First-principles data

Q: What does BEEF-vdW give for Co$_{3}$PdGe$_{4}$ (space group C2/m) (remark: doubtful: it includes the strain energy of another functional's geometry)?
A: The formation energy per atom is -0.1 eV atom⁻¹.

Task: estimate the PBEsol+D3 result for In$_{6}$AlSb$_{7}$ (space group R3m).
Answer: formation energy per atom -0.1 eV atom⁻¹

Task: estimate the optB86b-vdW result for CaGeAs$_{2}$ (space group I$\bar{4}$2d) (remark: doubtful: it includes the strain energy of another functional's geometry).
Answer: formation energy per atom -0.5 eV atom⁻¹

Q: What does r2SCAN give for MgNbRh2 (space group Fm-3m)?
A: The formation energy per atom is -0.5 eV atom⁻¹.